First-principles data

Compound	System	Theory	Result
CH$_2$F$_2$ over a complete fcc-hollow H adlayer on Ru(0001)	coverage 0.99 per nm², intact	r²SCAN+rVV10	total Bader charge summed over the adsorbate atoms, net of nuclear charge -0.03 e; adsorption-induced work function change -0.30 eV
MoCl$_4$ adsorbed on Zn-precovered Mo(110) with 14.3 Zn atoms per nm²	1.12 nm² cell	rev-vdW-DF2	q$_{Bader}$(ads) -1.20 e; work function change upon adsorption, ΔΦ 0.42 eV; highest adsorbate normal-mode frequency (harmonic approximation) 275 cm⁻¹